## orthorhombic Sc3Ge4 (Cmcm, no. 63), neutral Ge monovacancy (next to 3 Ge and 6 Sc), 42 atoms per supercell
DFT (PBEsol) results
average DOS within approximately ±0.4 eV of the Fermi level: 0.452 states/eV per atom

## Hf5Mo5Ge6 (P321), neutral Mo vacancy (14-fold site), 32-atom cell
HSE12s results
average DOS within approximately ±0.4 eV of the Fermi level: 0.466 states/eV per atom